Calculations on C11H10Cl2N2O9 in #18 with r2SCAN+rVV10 yield an energy spacing of the two uppermost valence bands of 0.00 eV.
With r2SCAN+rVV10, we obtain for SnCaSeS in #25 an energy spacing of the two uppermost valence bands of 2.82 eV.
With r2SCAN+rVV10, we obtain for LaAgSnTe3 in Cmcm an energy spacing of the two uppermost valence bands of 0.09 eV.
With r2SCAN+rVV10, we obtain for C24H31KN4O16 in P-1 an energy spacing of the two uppermost valence bands of 0.11 eV.